DFT results

formula; space group; system; theory; minimum direct G0W0 band gap (r2SCAN starting point) [eV]; r2SCAN-based G0W0 direct–fundamental gap difference [eV]
Hg3Al2S2Br4; P-1, #2; start: r²SCAN; G₀W₀@r2SCAN; 3.62; 0.00